Computed values

compound; case; method; calculated energy gap [eV]
Ni2AuGa; (100) film, about 9 Å thick (on the ordered crystal's own axes), with Pt for the outermost Ni; DFT (r2SCAN); 0.0